DFT results

With HISS, we obtain for a silicon antisite on the carbon site in 4H-CSi (k configuration on the C sublattice, M(q = +1) = 1 μ_B, M(q = 0) = 0 μ_B) (remark: such values missed their lab check) a photoluminescence linewidth at 0 K for recombination of a conduction-band electron with the defect in charge state +1 of 0.46 eV.